Computed values

We ran r2SCAN meta-GGA on Sn-site Sb (Sb_Sn) (site 1 of 4) in Sn2Si5 [R3m] (1/12 substitution) and found that its lattice constant a is 4.080 Å, its lattice constant c is 69.98 Å, its mean distance from the doped site to its 4 nearest neighbours is 2.591 Å and its change in volume per atom is -0.186 %. We ran GGA-PBEsol on a neutral O vacancy (site 9 of 10) in kyanite (Al2SiO5) [P-1] (32-atom cell, from the pure elements) and found that its formation energy is 6.2 eV. We ran DFT-LDA on GaAlIn4As6 [C222] (remark: doubtful: it includes the strain energy of another functional's geometry) and found that its formation energy is -0.3 eV/atom. When GeSSe [P-3m1] is calculated with r²SCAN+D3(BJ), the density of states within about 0.4 eV of the Fermi level is 0.151 states/eV per atom. When NiTiSi(110) [F-43m] (slab thickness = 7.8 Å) is calculated with GGA-PBE, the ionization potential is 4.1 eV. We ran GGA-PBEsol on the (001) surface of NaScSi2O6 [C2/c] (7.7 Å film) and found that its electron affinity is 3.7 eV. When NiPtCo [P4/nmm] is calculated with PET-OMat-S (machine-learned potential), the volume is 13 Å³/atom. When Sn4Ge3C [P-43m] is calculated with PET-OMAD-S (machine-learned potential), the formation energy is 0.3 eV/atom. When ordered Sc0.5In0.25Ga0.125Al0.125N [Cm] is calculated with PET-MAD-S 1.6+D3(BJ) (machine-learned potential), the volume is 11 Å³/atom. When the (001) surface of indium monoselenide (InSe) [Pnnm] (slab thickness = 4.1 Å) is calculated with GGA-PBEsol, the surface energy is 0.1 J/m2. When Mg3Si2GeN3P3 [P31m] is calculated with HSE06@PBE, the calculated band gap is 2.5 eV. We ran GGA-PBE on a 2D slab of ordered Mo0.5W0.5PBr (remark: doubtful: the cell and its end members may not have kept one structure) and found that its energy of mixing from MoPBr and WPBr as such sheets is -3.559 meV/atom. We ran AM05 on Ag3TeS3Cl [R3m] and found that its formation energy is -0.1 eV/atom. We ran DFT-LDA on ordered Hf0.5Ti0.5Se2(010) [P21/m] (slab thickness = 7.7 Å) and found that its electron affinity is 5.4 eV. When face-centered cubic gold is calculated with GGA-PBE, the density of states within about 0.4 eV of the Fermi level is 0.292 states/eV per atom. When the (110) surface of TiWRh2 [P4/mmm] (9.8 Å film) is calculated with rev-vdW-DF2, the work function is 4.6 eV. When cubic boron phosphide(110) (slab thickness = 9.6 Å) is calculated with HSE06 hybrid DFT, the ionization potential is 6.1 eV. We ran GGA-PBEsol on CoRh(010) [Amm2] (slab thickness = 7.4 Å) and found that its mean distance to the nearest neighbour is 2.435 Å, its distance between the film's outermost nuclei is 5.559 Å and its shortest distance between two atoms is 2.355 Å. We ran PBE+D3(BJ) on rutile germanium dioxide(100) [P42/mnm] (slab thickness = 9.0 Å) (remark: doubtful: it includes the strain energy of another functional's geometry) and found that its surface energy is 1.1 J/m2. When the (010) surface of CsPbBr3 [Pnma] (9.0 Å film) is calculated with revPBE (remark: doubtful: it includes the strain energy of another functional's geometry), the surface energy is 0.1 J/m2. When the (11-20) surface of ZnSiN2 [R-3m] (7.1 Å film) is calculated with GGA-PBE (remark: doubtful: the cell's symmetry or starting geometry may have kept it from a lower structure), the ionization potential is 4.6 eV. We ran MACE-MPA-0 (machine-learned potential) on neutral antisite Se on the S sublattice (Se_S) (site 3 of 3) in ordered Mg0.5Zn0.5S0.5Se0.5 [P3m1] (48-atom cell, μ_i = μ_i(pure element)) and found that its formation energy is 0.1 eV. We ran MACE-MPA-0 (machine-learned potential) on anatase TiO2 [I41/amd] and found that its elastic constant C44 is 53.41 GPa, its Poisson's ratio (Hill average) is 0.357, its longitudinal speed of sound in a polycrystal is 8.175 km/s, its transverse speed of sound in a polycrystal is 3.857 km/s and its elastic Debye temperature is 567.5 K. As measured, TiO2 (phase not stated) has a transverse speed of sound of 5.13 km/s (298 K) and a Debye temperature of 760 K (limit as T approaches 0 K). As measured, TiO2 (rutile, P42/mnm) has a Poisson's ratio of 0.278 and a longitudinal speed of sound of 9.262 km/s (single crystal, 298 K, Hill average from single-crystal constants, ultrasonic pulse). We ran r2SCAN meta-GGA on NiZnRb2Cl6 [P-3] and found that its largest spin moment on one atom is 1.577 μB. We ran GGA-PBE on a neutral Co vacancy (V_Co) in Ni3Co2Si10 [C2/m] (45-atom supercell) and found that its mean outward shift of the defect site's first shell of neighbours is -0.096 Å and its largest shift of a host atom is 0.181 Å. We ran GGA-PBEsol on a neutral Se-on-S antisite in Cd3SSe2 [P-3m1] (24-atom cell) and found that its density of states within about 0.4 eV of the Fermi level is 0.159 states/eV per atom. We ran PET-OMat-S (machine-learned potential) on ordered Hf0.5Ti0.5NiSn [Pmn21] and found that its shear modulus (Hill average) is 71.23 GPa, its Young's modulus (Hill average) is 179.3 GPa, its Poisson's ratio (Hill average) is 0.259, its longitudinal speed of sound in a polycrystal is 4.984 km/s, its transverse speed of sound in a polycrystal is 2.844 km/s and its elastic Debye temperature is 357.3 K. When the (100) surface of TiW2 [Fmmm] (6.3 Å film) is calculated with GGA-PBE, the work function is 3.8 eV. When Hg3S2Te(11-20) [P3m1] (slab thickness = 8.8 Å) is calculated with SCAN, the ionization potential is 5.4 eV. We ran GGA-PBEsol on Al3NiPt [Cm] ((11-20) biaxial strain, ε_∥ = -0.5%) and found that its lattice constant a is 7.081 Å, its lattice constant b is 4.124 Å and its lattice constant c is 5.015 Å. When Nb substituting for Co in Co [Fm-3m] (1 in 27) is calculated with GGA-PBE, the lattice constant a is 3.548 Å, the mean distance from the doped site to its 12 nearest neighbours is 2.565 Å and the change in volume per atom is 2.293 %. We ran SevenNet-0 (machine-learned potential) on Al2BiLuO6 [R3] and found that its formation energy is -2.7 eV/atom.